Calculated properties

When tetragonal ordered HgBr0.5I0.5 in I4mm, no. 107 is calculated with GGA-PBEsol, the harmonic average of the effective mass of holes over crystal directions is 0.610 m_e.
When hexagonal ordered ScGa0.5Al0.5O3 in P-6m2, no. 187 (-2% isotropic strain within the (0001) plane) is calculated with GGA-PBEsol, the harmonic average of the effective mass of holes over crystal directions is 1.188 m_e.
When trigonal ordered In0.25Ga0.75S in P3m1, no. 156 is calculated with r2SCAN+D3(BJ), the harmonic average of the effective mass of holes over crystal directions is 0.470 m_e.
We ran PBE+D4 on monoclinic ordered InTe0.5Se0.5 in Cm, no. 8 (-2.4% [100] uniaxial strain, lateral dimensions fixed) and found that its harmonic average of the effective mass of holes over crystal directions is 0.121 m_e, its strain-induced change in total energy is 3.468 meV/atom and its σ (uniaxial, tension positive) is -1.459 GPa.
We ran GGA-PBE on trigonal Mg3SSeTe in P3m1, no. 156 and found that its harmonic average of the effective mass of holes over crystal directions is 0.471 m_e.
When trigonal ScGe2SbSe5 in P3m1, no. 156 is calculated with vdW-DF, the harmonic average of the effective mass of holes over crystal directions is 0.973 m_e.
When AlTaO4 in P-4m2 is calculated with GGA-PBE (remark: doubtful), the harmonic average of the effective mass of holes over crystal directions is 1.007 m_e.
We ran GGA-PBE on orthorhombic Ba2ScNbO6 in Pmm2, no. 25 (+1.2% isotropic strain within the (010) plane) (remark: doubtful) and found that its harmonic average of the effective mass of holes over crystal directions is 1.663 m_e.
We ran GGA-PBE on monoclinic ordered WSe0.25S1.75 in Cm, no. 8 (-3.6% isotropic strain within the (100) plane) and found that its harmonic average of the effective mass of holes over crystal directions is 0.835 m_e.
We ran WC on trigonal ordered MoSe1.5Te0.5 in P-3m1, no. 164 (remark: doubtful: the gap is so narrow that the bands may be inverted) and found that its harmonic average of the effective mass of holes over crystal directions is 1.536 m_e.
We ran PW91 on trigonal lithium hexafluorostannate in P-31m, no. 162 (ε_[11-20] = +0.5%, uniaxial) (remark: doubtful) and found that its harmonic average of the effective mass of holes over crystal directions is 2.574 m_e.
When rhombohedral perovskite BiAlO3 (-3% (0001) biaxial strain, out-of-plane dimension fixed) is calculated with GGA-PBEsol, the harmonic average of the effective mass of holes over crystal directions is 1.639 m_e and the mean in-plane normal stress in the tension-positive convention is -14.84 GPa.
When tetragonal ordered W0.5Mo0.5O3 in P4/n, no. 85 (ε_[100] = -1%, uniaxial) is calculated with GGA-PBEsol (remark: doubtful), the harmonic average of the effective mass of holes over crystal directions is 1.791 m_e.
We ran GGA-PBE on chalcopyrite magnesium silicon nitride (ε_[001] = +1%, uniaxial) and found that its harmonic average of the effective mass of holes over crystal directions is 1.479 m_e.
We ran mBJ on trigonal Al2AsBi in P3m1, no. 156 (remark: doubtful: the gap is so narrow that the bands may be inverted) and found that its harmonic average of the effective mass of holes over crystal directions is 0.160 m_e.
We ran GGA-PBE on TlKPb2I6 in P4/mmm and found that its harmonic average of the effective mass of holes over crystal directions is 0.107 m_e.